monoclinic Ag2Cu3InSn2 (Pm) by r²SCAN+D3(BJ) → DOS within ~0.2 eV of E_F 0.325 states/eV per atom
diamond-cubic Ge (Fd-3m) by AM05 → DOS within ~0.2 eV of E_F 0.015 states/eV per atom, shear modulus (VRH average) 49.88 GPa, Hill Young's modulus E_H 121.3 GPa, single-crystal elastic constant C44 62.40 GPa, transverse wave speed c_T in a polycrystalline solid 3.117 km s⁻¹, Debye temperature from elastic constants 358.4 K; vs lab value: shear modulus = 56.4 GPa (treated as isotropic solid), Young's modulus = 131.6 GPa (isotropic aggregate from single-crystal elastic data), C44 = 68 GPa (single crystal, 298 K, adiabatic), transverse speed of sound = 3.1 km/s (293 K), Debye temperature = 374 K (pure)
Ti2NbN3 (P-3m1), -0.75% uniaxial strain along [0001] by PBE → DOS within ~0.2 eV of E_F 0.450 states/eV per atom, energy difference ΔE with respect to the unstrained lattice 0.646 meV per atom, longitudinal stress in uniaxial tension (+) or compression (−) -2.504 GPa
HfZrAlN3 (P3m1) by PBE → DOS within ~0.2 eV of E_F 0.169 states/eV per atom
tetragonal La2FeAlO6 (P4/mmm) by PBE → DOS within ~0.2 eV of E_F 0.334 states/eV per atom
Cr3Si-type V3Ge by PBEsol → DOS within ~0.2 eV of E_F 1.468 states/eV per atom
orthorhombic BaCaRu2O6 (Imm2), using the BaSrRu2O6 cell parameters by AM05 → DOS within ~0.2 eV of E_F 0.580 states/eV per atom, near-E_F spin polarization -13.43 %, maximum local spin moment 1.149 μB
tetragonal AgBiGe2P4 (I-4), (001) plane strained biaxially by +2%, remaining dimensions unchanged by PBEsol+D3(BJ) → DOS within ~0.2 eV of E_F 0.165 states/eV per atom
hexagonal WTiO4 (P-6m2) by PBE+D3(BJ) (remark: doubtful) → DOS within ~0.2 eV of E_F 0.155 states/eV per atom
CoNi3B2 (Fmm2) by WC → DOS within ~0.2 eV of E_F 0.721 states/eV per atom, near-E_F spin polarization -14.91 %, maximum local spin moment 0.556 μB
tetragonal Sc2ZnSi (P4/mmm) by AM05 → DOS within ~0.2 eV of E_F 0.678 states/eV per atom, Fermi velocity averaged over the Fermi surface 2.946 10⁵ m/s
TaC (F-43m), at 3 GPa by PW91 → DOS within ~0.2 eV of E_F 0.355 states/eV per atom, Fermi velocity averaged over the Fermi surface 7.004 10⁵ m/s
monoclinic ZrW2MoN4 (P2/m), under uniaxial strain of +0.8% in the [100] direction by PBE (remark: doubtful: the k-mesh, or the interpolation on it, may be too coarse) → DOS within ~0.2 eV of E_F 0.419 states/eV per atom
WC-type NbN (P-6m2), +2.25% biaxial strain in the (0001) plane, other dimensions held by PBEsol → DOS within ~0.2 eV of E_F 0.131 states/eV per atom, energy difference ΔE with respect to the unstrained lattice 25.80 meV per atom, mean in-plane stress (negative in compression) 16.69 GPa
trigonal SiSn (P3m1), +2% equibiaxial strain in (11-20) by PBE → DOS within ~0.2 eV of E_F 0.179 states/eV per atom, energy difference ΔE with respect to the unstrained lattice 7.079 meV per atom, mean in-plane stress (negative in compression) 1.964 GPa
trigonal PtAuSn2 (P-3m1) by r2SCAN → DOS within ~0.2 eV of E_F 0.453 states/eV per atom, Fermi velocity averaged over the Fermi surface 7.680 10⁵ m/s